At the PBEsol ΔSCF on r2SCAN+rVV10 geometries level, a C atom (in C4H13N2OV; bonded to 3 H and N; one of 4 alike) of the adsorbed product of the step O-V(NMe2)3* + H2O → O-V(NMe2)2(OH)* + HNMe2 (earlier: V(NMe2)4 binds at O-H and loses NMe2 as HNMe2) on (101)-oriented α-cristobalite SiO2 with a single-silanol surface concentration of 4.9 × 10¹⁴ cm⁻² (at a coverage of 0.61/nm²) (remark: its lab check passed, but had no case like this; the product may have lower forms) shows a BE(C 1s) relative to E_vac of the surface prior to adsorption (single-line experimental calibration) of 291.18 eV.
According to r2SCAN ΔSCF on r2SCAN+rVV10 geometries, a C atom (in C4H12N2Sb; bonded to 3 H and N; 1.1 Å above the adsorbate-free surface's top heavy atom; one of 3 alike) of the adsorbed product of the step O-H* + Sb(NMe2)3 → O-Sb(NMe2)2* + HNMe2 on hydroxylated monoclinic HfO2(-111), with 2.3 terminal OH and 2.3 bridging OH per nm² (coverage 0.76 per nm²) (remark: its lab check passed, but had no case like this; the product may have lower forms; less sure, as electrons probably drifted into a level that the hole pulls down) has a BE(C 1s) relative to E_vac of the surface prior to adsorption (single-line experimental calibration) of 290.82 eV.
According to r2SCAN ΔSCF on r2SCAN+rVV10 geometries, a C atom (bonded to 3 H and N; one of 4 alike) of intact adsorbed SiMe2(NMe2)2 on amorphous Al2O3 with 7.2 F per nm² (coverage 0.90 per nm²) (remark: its lab check passed, but had no case like this; one small patch, and a learned potential made the glass; the surface is metastable, as it has a lower form) has a BE(C 1s) relative to E_vac of the surface prior to adsorption (single-line experimental calibration) of 292.56 eV.